DFT results

Calculations on a (010)-oriented Al3InN4 surface (Cm) (4.8 Å film) with GGA-PBEsol yield an ionisation energy of 5.30 eV.
Calculations on the (11-20) surface of GeSi3 (P3m1) (11.7 Å film, hydrogen-capped) with GGA-PBEsol yield an ionisation energy of 4.53 eV.
With GGA-PBEsol, we obtain for a two-dimensional crystal of Hf2S6Zr (C2/m) (1 layer) an ionisation energy of 6.35 eV.
With HSE06@PBE, we obtain for a two-dimensional crystal of hafnium oxide (P-3m1) (3 layers) an ionisation energy of 9.05 eV.
Calculations on a (001)-oriented cesium strontium bromide surface (Pnma) (8.1 Å film) with rSCAN yield an ionisation energy of 6.71 eV.
Calculations on a (110)-oriented Ge2LiN3 surface (Cmc21) (4.8 Å film) with HSE06+D3(BJ) yield an ionisation energy of 6.13 eV.
With rev-vdW-DF2, we obtain for a sheet of MoO3-II (P21/m) (1 layer) an ionisation energy of 8.68 eV. In the lab, MoO3 (Pnma) shows an ionisation energy of 9.5 eV.
With HSE06@PBE, we obtain for the (11-20) surface of InAl2P2As (P3m1) (6.0 Å film) an ionisation energy of 5.81 eV.